Calculated properties

* the gas-phase reaction Hdmap → CH3N(CH2)CH3 + CH3CHOH, Hdmap: 1-dimethylamino-2-propanol: PBE0-D3(BJ) (remark: not checked against measurements) reaction enthalpy at 298 K 313.7 kJ mol⁻¹, entropy of reaction at 298 K and 1 bar 209 J/(mol K)
* wurtzite AlN with Y on 33.3% of the cation sites, (0001) film at -2% biaxial strain, one quasi-random Al32Y16N48 cell: r²SCAN+rVV10 (remark: this method missed its lab check) square of the thickness-mode electromechanical coupling factor kt 8.6 %
* zinc-blende GaAs (F-43m), Pd on Ga's site: HSE06 hybrid DFT (remark: a charge may not be stable) most positive thermodynamically stable charge state 1 e, lowest stable charge state q -2 e
* amorphous Ga-Zn oxide (Ga:Zn = 1:2), Ga atom (bonded to 4 O; 2.93 Å from the defect) at interstitial H (charge +1; as a hydroxyl; nearest metals Zn at 2.5 Å, Zn at 2.5 Å, Zn at 2.5 Å, Zn at 2.9 Å and Ga at 2.9 Å): HSE06 on r²SCAN geometries (remark: such values missed their lab check; a learned potential made the glass) ⁷¹Ga C_Q 11.3 MHz
* clean (0001) surface of ruthenium, tricarbonyl(1,3-cyclohexadiene)ruthenium adsorbed on a full inhibitor layer of acetic acid (bound by AcOH → C2H3O2* + ½ H2; 7.6 per nm²), lateral cell area 1.57 nm², under 10 Pa of gas: transition-state theory on optB88-vdW//r²SCAN+rVV10 (remark: not checked against measurements; with estimated vibrations) log10 of the equilibrium site occupancy (fraction of sites) by the intact molecule at 250 °C, neglecting reactions -9.3
* perovskite SrTiO3:Zn,La (1 Zn_Ti + 2 La_Sr per 4 f.u.), stress-free P1 cell, most stable ordering found, pseudocubic frame with a ≤ b ≤ c: DFT-LDA (remark: the same calculation in r2SCAN+rVV10 missed its lab check; the cell is polar, so this may be a frozen ferroelectric's response; omits the quantum motion that keeps real SrTiO3 non-polar) polar soft-mode frequency ωSM along a 107 cm^-1, soft-mode frequency (E ∥ b) 143 cm^-1, soft-mode frequency ωs in the c direction 146 cm^-1, relative contribution of the soft mode to the lattice dielectric constant along a 0.38, relative weight of the soft mode in the phonon part of the permittivity (E ∥ b) 0.25, Δε_soft/ε_ion along c 0.35
* α-quartz SiO2(0001) with 9.7 geminal silanols per nm², etch step (*O)2Si(OH)2 + FNO(g) → (*O)2SiF(OH) + OH(NO)(g) (FNO replacing OH), 1.44 nm² cell: r²SCAN+rVV10 ΔZPE of activation from the adsorbed state 0.04 eV, ZPVE correction to the saddle-point energy relative to isolated reactants 0.06 eV, zero-point correction to the adsorption energy before reaction 0.02 eV, zero-point energy correction to the reaction energy, from separated reactants to separated products 0.02 eV
* gas-phase reaction TaF(OH)4 → TaF(OH)3 + OH: a collision-limit estimate on PBE0-D3(BJ) (remark: not checked against measurements) log10 of the upper limit to the high-pressure-limit rate constant (s⁻¹) at 200 °C -32.0, log10 of the upper limit to the high-pressure-limit rate constant (s⁻¹) at 300 °C -23.0, log10 of the upper limit to the high-pressure-limit rate constant (s⁻¹) at 400 °C -16.6
* loss of one H atom from adsorbed H2O to the Rh(111) surface, leaving OH* and H*, at a chlorine precoverage of 7.0 atoms per nm², cell cross-section 1.01 nm^2: RPBE//rev-vdW-DF2 transition-state energy relative to the adsorbed reactant 1.63 eV, reverse barrier referenced to the products adsorbed separately 0.49 eV, ETS relative to the gas-phase reactant 1.55 eV, transition-state destabilization relative to the clean surface, both energies referenced to the gas (positive = less stable) 0.62 eV
* Ir(C2H4)2Cp adsorbed on Si-terminated IrSi(011) (axes b < a < c): detailed balance with unit sticking on optB88-vdW//rev-vdW-DF2 (remark: the same calculation in rev-vdW-DF2 missed its lab check on binding energies; an adsorbed state has a lower form, perhaps behind a barrier) log10 k_des (s⁻¹) at 200 °C 6.5, log10 k_des (s⁻¹) at 300 °C 8.5, log10 k_des (s⁻¹) at 400 °C 9.9
* Σ3 (112)[1-10] symmetric tilt grain boundary in CsCl-type IrAl: r2SCAN meta-GGA (remark: not checked against measurements) GBE 0.603 J m-2, interfacial excess volume per unit area 0.17 Å
* amorphous In-Ga-Zn-O (In:Ga:Zn = 2:1:2), O atom (bonded to 1 In, 1 Ga and 2 Zn at 1.90 to 2.18 Å), pristine structure from quench run 1: r2SCAN meta-GGA (remark: such values missed their lab check; a learned potential made the glass) nuclear quadrupole coupling constant C_Q of ¹⁷O -2.73 MHz, electric field gradient asymmetry parameter 0.30
* clean (110) surface of NiAl, C atom (bonded to 3 H and C; one of 4 alike) of intact adsorbed SiH3(NiPr2), surface concentration Γ = 1.08 nm⁻²: RPBE ΔSCF on r²SCAN+rVV10 geometries (remark: not checked against measurements; partly dissociated, with a bond stretched by over 18%; the hole is probably overscreened in this small cell) C 1s XPS chemical shift vs. C bonded to 3 H and C in SiH3(NiPr2) vapor with the adsorbate-free substrate's work function added -1.05 eV
* amorphous In-Ga-Zn-O (In:Ga:Zn = 1:3:2), Zn atom (bonded to 4 O; 3.51 Å from the defect) at an O vacancy holding one H (charge +1; as H on metal; the missing O was bonded to 3 Ga; nearest metals Ga at 1.7 Å, Ga at 2.0 Å, Ga at 2.2 Å, Ga at 3.5 Å and Ga at 3.5 Å): LAK on r²SCAN geometries (remark: such values missed their lab check; a learned potential made the glass) C_Q(⁶⁷Zn) 25.5 MHz
* MoSi2 (molybdenum disilicide) (I4/mmm), Si-site Sn (Sn_{Si}), chemical-potential range limited by precipitation of the pure elements or by vacancies forming spontaneously, without other compounds as competing phases: PBEsol on r²SCAN geometries (remark: not checked against measurements; may not be converged with the cell's size) defect formation energy of dissolved Sn, Mo-rich chemical potentials, bulk Sn reference 1.20 eV, defect formation energy of dissolved Sn, Si-rich chemical potentials, bulk Sn reference 2.10 eV
* InMgLi2 (Fm-3m): r2SCAN meta-GGA (remark: not checked against measurements) λ 0.382, electron–phonon transport coupling parameter 0.363, ω_log 14.8 meV